r2SCAN run on Co2Al9 (P21/c, monoclinic) (remark: metallic, and in good metals electrons carry most of the heat) finished: electronic thermal conductivity from the Wiedemann–Franz law at room temperature = 26 W/m-K, K/G = 1.40, compressional wave velocity = 7.81 km/s, transverse elastic wave velocity vt = 4.72 km/s, average elastic wave velocity vm = 5.22 km/s, characteristic Debye temperature Θ = 635 K, κL,min = 1.6 W/m-K
r2SCAN run on CaLaS2 (P4/mmm, tetragonal) (remark: metallic, and in good metals electrons carry most of the heat) finished: electronic thermal conductivity from the Wiedemann–Franz law at room temperature = 48 W/m-K, K/G = 1.67, compressional wave velocity = 5.65 km/s, transverse elastic wave velocity vt = 3.26 km/s, average elastic wave velocity vm = 3.62 km/s, characteristic Debye temperature Θ = 371 K, κL,min = 0.80 W/m-K